Computed values

Sr12P5N2 in C2/m by r2SCAN+rVV10 -> mean Bader charge (Sr) 1.27 e, mean Bader charge (P) -2.21 e, mean Bader charge (N) -2.03 e
CaSrCs2Br6 in Fm-3m, No. 225 by r2SCAN+rVV10 -> mean Bader charge (Cs) 0.88 e, mean Bader charge (Sr) 1.57 e, mean Bader charge (Ca) 1.55 e, mean Bader charge (Br) -0.81 e
PtPd6Ba2Ge in C2/m, No. 12 by r2SCAN -> mean Bader charge (Ba) 1.33 e, mean Bader charge (Pd) -0.38 e, mean Bader charge (Pt) -0.72 e, mean Bader charge (Ge) 0.34 e
CdRbCl3 in Pnma, No. 62 by r2SCAN+rVV10 -> mean Bader charge (Rb) 0.86 e, mean Bader charge (Cd) 1.21 e, mean Bader charge (Cl) -0.69 e
W2CrO6 in P3, No. 143 by r2SCAN+U -> mean Bader charge (Cr) 1.87 e, mean Bader charge (W) 2.74 e, mean Bader charge (O) -1.22 e
MgSrSb2 in I4/mmm, No. 139 by r2SCAN+rVV10 -> mean Bader charge (Sr) 1.41 e, mean Bader charge (Mg) 1.54 e, mean Bader charge (Sb) -1.48 e
Al2Ru3Ge in Cmmm, No. 65 by r2SCAN -> mean Bader charge (Ru) -1.50 e, mean Bader charge (Al) 2.09 e, mean Bader charge (Ge) 0.32 e
Nb2TaB6 in P6/mmm, No. 191 by r2SCAN -> mean Bader charge (Ta) 1.56 e, mean Bader charge (Nb) 1.40 e, mean Bader charge (B) -0.73 e
NiRhCm2O6 in P21/c by r2SCAN+U -> mean Bader charge (Ni) 1.33 e, mean Bader charge (Rh) 1.49 e, mean Bader charge (Cm) 2.16 e, mean Bader charge (O) -1.19 e
HgKSbTe3 in Cmc21, No. 36 by r2SCAN+rVV10 -> mean Bader charge (K) 0.81 e, mean Bader charge (Hg) 0.06 e, mean Bader charge (Sb) 0.68 e, mean Bader charge (Te) -0.52 e
Ca2Ta2O7 in P21 by r2SCAN -> mean Bader charge (Ca) 1.63 e, mean Bader charge (Ta) 2.99 e, mean Bader charge (O) -1.32 e
NpCu2Ra2Se5 in C2/m, No. 12 by r2SCAN+rVV10 -> mean Bader charge (Ra) 1.48 e, mean Bader charge (Cu) 0.36 e, mean Bader charge (Np) 1.84 e, mean Bader charge (Se) -1.10 e
YZn4Si2 in Cmmm by r2SCAN -> mean Bader charge (Y) 1.64 e, mean Bader charge (Zn) 0.03 e, mean Bader charge (Si) -0.88 e
Ca2AlSi2 in P4/mbm by r2SCAN -> mean Bader charge (Ca) 1.31 e, mean Bader charge (Al) 0.60 e, mean Bader charge (Si) -1.61 e
Ag3AsF6Br2 in C2/m, No. 12 by r2SCAN -> mean Bader charge (Ag) 0.61 e, mean Bader charge (As) 3.25 e, mean Bader charge (Br) -0.42 e, mean Bader charge (F) -0.71 e
CrVC in P21212, No. 18 by r2SCAN -> mean Bader charge (V) 1.09 e, mean Bader charge (Cr) 0.71 e, mean Bader charge (C) -1.80 e
CH4LiN3 in P21/c, No. 14 by r2SCAN+rVV10 -> mean Bader charge (Li) 0.89 e, mean Bader charge (C) 1.60 e, mean Bader charge (N) -1.36 e, mean Bader charge (H) 0.40 e
BaMgAuAl2 in Imm2 by r2SCAN -> mean Bader charge (Ba) 1.21 e, mean Bader charge (Mg) 1.43 e, mean Bader charge (Au) -2.28 e, mean Bader charge (Al) -0.18 e
BaLiRb2Br5 in Cmc21, No. 36 by r2SCAN+rVV10 -> mean Bader charge (Rb) 0.84 e, mean Bader charge (Li) 0.90 e, mean Bader charge (Ba) 1.55 e, mean Bader charge (Br) -0.83 e
Rh6CaGe3Si in P-6m2, No. 187 by r2SCAN -> mean Bader charge (Ca) 1.41 e, mean Bader charge (Rh) -0.50 e, mean Bader charge (Ge) 0.22 e, mean Bader charge (Si) 0.94 e
HgPbRb2I6 in P1, No. 1 by r2SCAN+rVV10 -> mean Bader charge (Rb) 0.85 e, mean Bader charge (Pb) 0.96 e, mean Bader charge (Hg) 0.43 e, mean Bader charge (I) -0.51 e
Ni2Sc6N in P21/c, No. 14 by r2SCAN -> mean Bader charge (Sc) 1.36 e, mean Bader charge (Ni) -2.76 e, mean Bader charge (N) -2.01 e
ZnNiLa2C in P4/mmm, No. 123 by r2SCAN -> mean Bader charge (La) 1.36 e, mean Bader charge (Ni) -0.23 e, mean Bader charge (Zn) -1.05 e, mean Bader charge (C) -1.44 e
InPt7Si2 in I4/mmm, No. 139 by r2SCAN -> mean Bader charge (Pt) -0.64 e, mean Bader charge (In) 1.14 e, mean Bader charge (Si) 1.67 e
La3InO3 in C2/m by r2SCAN -> mean Bader charge (La) 1.88 e, mean Bader charge (In) -1.42 e, mean Bader charge (O) -1.40 e
Be2(AsO4)(OH)·2H2O in P21/c, No. 14 by r2SCAN+rVV10 -> mean Bader charge (Be) 1.77 e, mean Bader charge (H) 0.65 e, mean Bader charge (As) 2.88 e, mean Bader charge (O) -1.38 e
Cr3PdTe8 in R-3m, No. 166 by r2SCAN+rVV10 -> mean Bader charge (Pd) -0.13 e, mean Bader charge (Cr) 0.94 e, mean Bader charge (Te) -0.34 e
Zn2Pd8Mn in Immm, No. 71 by r2SCAN -> mean Bader charge (Mn) 0.96 e, mean Bader charge (Pd) -0.25 e, mean Bader charge (Zn) 0.52 e
Dy2Rh3Ge5 in Ibam by r2SCAN -> mean Bader charge (Dy) 1.66 e, mean Bader charge (Rh) -0.88 e, mean Bader charge (Ge) -0.14 e
In2Pd9Y in P4/mmm, No. 123 by r2SCAN -> mean Bader charge (Y) 1.73 e, mean Bader charge (Pd) -0.38 e, mean Bader charge (In) 0.84 e
V2ZrB4 in Immm, No. 71 by r2SCAN -> mean Bader charge (Zr) 1.67 e, mean Bader charge (V) 1.11 e, mean Bader charge (B) -0.97 e
Pt3MnTi2 in P4/mmm, No. 123 by r2SCAN -> mean Bader charge (Ti) 1.43 e, mean Bader charge (Mn) 0.90 e, mean Bader charge (Pt) -1.26 e